First-principles data

CoPt3Ni4 in C2/m; r²SCAN; energy of formation -0.1 eV/atom
SrAuSn3 in I4mm; HSE (remark: doubtful: it includes the strain energy of another functional's geometry); energy of formation -0.4 eV/atom
ScMnCo in Amm2; GGA-PBE; energy of formation -0.3 eV/atom
Ta5WMo6 in Immm; r²SCAN; energy of formation -0.2 eV/atom
PtPdSi2 in Pmc21; MACE-MPA-0 (machine-learned potential); energy of formation -0.6 eV/atom
Sr2CoPd3Al4 in P-4m2; GGA-PBEsol; energy of formation -0.6 eV/atom
KNiIn4 in Pmma; GGA-PBE; energy of formation -0.1 eV/atom
ScTi2Cr3 in P4/mmm; r²SCAN (remark: not the ground state; doubtful: it includes the strain energy of another functional's geometry); energy of formation 0.2 eV/atom
MgMnPd6 in I4mm; GGA-PBEsol; energy of formation -0.3 eV/atom
In3AlGa2P3Sb3 in P31m; DFT-LDA (remark: doubtful: it includes the strain energy of another functional's geometry); energy of formation -0.2 eV/atom
IrRh6In in P4/mmm; GGA-PBEsol; energy of formation -0.1 eV/atom
YAuOSe in Cmme; SevenNet-l3i5 (machine-learned potential); energy of formation -1.9 eV/atom
NaYSn2O6 in P4/mmm; r2SCAN+rVV10; energy of formation -2.4 eV/atom
ordered Zn0.5Hg0.5Te in P21/m; DFT-LDA (remark: doubtful: it includes the strain energy of another functional's geometry); energy of formation -0.1 eV/atom
BaPb2Sc4O9 in R-3m; r²SCAN; energy of formation -3.1 eV/atom
Ru11Si5 in Pm-3m; MACE-MPA-0 (machine-learned potential); energy of formation -0.2 eV/atom
La2PtAu in Pmc21; PET-OMat-S (machine-learned potential); energy of formation -1.0 eV/atom
Ta4RhSi in I422; r²SCAN; energy of formation -0.5 eV/atom
WRu3FeSi5 in P4mm; MACE-MPA-0 (machine-learned potential); energy of formation -0.4 eV/atom
HgBe2S2Te in P3m1; r²SCAN; energy of formation -0.5 eV/atom
Sc4S3 in R-3m; rev-vdW-DF2; energy of formation -1.8 eV/atom
Mn4Co3Fe in P4/mmm; r²SCAN (remark: doubtful); energy of formation -0.1 eV/atom
PbCu3Te2Se2 in Fmm2; HSE; energy of formation -0.2 eV/atom
Cu2Au2In3Sn in Pmm2; GGA-PBEsol; energy of formation -0.1 eV/atom
ordered Zr0.5Ti2.5GaO in Amm2; HSE; energy of formation -1.4 eV/atom
CaLaIn4 in F-43m; GGA-PBEsol; energy of formation -0.4 eV/atom
Ba8LaYO10 in P4; MACE-MPA-0 (machine-learned potential); energy of formation -2.7 eV/atom
Li4Cu3 in I4/mmm; PET-OMat-S (machine-learned potential); energy of formation 0.0 eV/atom
cementite-type trinickel carbide; SevenNet-l3i5 (machine-learned potential); energy of formation 0.0 eV/atom; vs measured: Ni3C (R-3c): formation enthalpy 9.2 kcal/mol (298 K)
Mg3PdGa2Al3 in P-62m; GGA-PBEsol; energy of formation -0.3 eV/atom
Bi3Sb2Se in Immm; HSE; energy of formation 0.0 eV/atom
PbSnCdSe3 in I4mm; PET-OMAD-S (machine-learned potential); energy of formation -0.5 eV/atom